Simulation summary

Calculations on the reaction Ir(MeCp)(chd)(g) + 41/3 O2(g) → Ir(s) + 12 CO2(g) + 25/6 H2(g) + 10/3 H2O(g) (chd: 1,3-cyclohexadiene) with CCSD(T) with measured sublimation enthalpies yield a ΔH_rxn(298 K) of -59.73 eV.

With ωB97M(2) with measured sublimation enthalpies and rev-vdW-DF2's formation energy of the solid, we obtain for the reaction Ir(Me-amd)(CO)2(g) + SiH3CH3(g) → IrSi(s) + 3/2 CH3CHNCH3(g) + 1/2 CH2NH(g) + 2 CO(g) + 3/2 H2(g) (Me-amd: N,N'-dimethylacetamidinate) (remark: the same calculation in ωB97M-V missed its lab check) a ΔH_rxn(298 K) of 1.04 eV.

Calculations on the reaction 2 Ni(iPr-dad)2(g) + 2 SiHCl3(g) → Ni2Si(s) + 2 iPr-dad(g) + SiCl4(g) + 2 CH3CHCH2(g) + 2 CH2CCH2(g) + 4 HCN(g) + 4 H2(g) + 2 HCl(g) (iPr-dad: 1,4-diisopropyl-1,4-diazabutadiene) with ωB97M-V with measured sublimation enthalpies and rev-vdW-DF2's formation energy of the solid (remark: this method missed its lab check) yield a ΔH_rxn(298 K) of 9.81 eV.

With ωB97M-V with measured sublimation enthalpies and rev-vdW-DF2's formation energy of the solid, we obtain for the reaction Co(acac)3(g) + Si2Cl6(g) + 15/2 H2(g) → CoSi2(s) + 2 CH2CO(g) + 5 C2H4(g) + CO(g) + 6 HCl(g) + 3 H2O(g) (acac: acetylacetonate) (remark: this method missed its lab check) a ΔH_rxn(298 K) of 7.79 eV.

With ωB97M-V with measured sublimation enthalpies and rev-vdW-DF2's formation energy of the solid, we obtain for the reaction 2 Ru(tmm)(CO)3(g) + 7 SiH2Cl2(g) → Ru2Si3(s) + 4 SiCl2(g) + 4 C2H2(g) + 6 CO(g) + 6 H2(g) + 6 HCl(g) (tmm: trimethylenemethane) (remark: this method missed its lab check) a ΔH_rxn(298 K) of 17.19 eV.

With ωB97M-V with measured sublimation enthalpies and rev-vdW-DF2's formation energy of the solid, we obtain for the reaction Ti(N(CH3)2)4(g) + 2 SiH2I2(g) → TiSi2(s) + 4 CH3NCH2(g) + 2 H2(g) + 4 HI(g) (remark: this method missed its lab check) a ΔH_rxn(298 K) of 5.89 eV.

With ωB97M(2) with measured sublimation enthalpies and rev-vdW-DF2's formation energy of the solid, we obtain for the reaction 3 Rh(CH2CHCH2)3(g) + 8 SiH2I2(g) → Rh3Si4(s) + 4 SiI4(g) + 9 CH3CHCH2(g) + 7/2 H2(g) (remark: the same calculation in ωB97M-V missed its lab check) a ΔH_rxn(298 K) of -10.79 eV.

Calculations on Mo(CH₂CHCH₂)₄(g) + 12 H₂O₂(g) → Mo(s) + 12 CO₂(g) + 22 H₂(g) with CCSD(T) with measured sublimation enthalpies yield a ΔH_rxn(298 K) of -35.03 eV.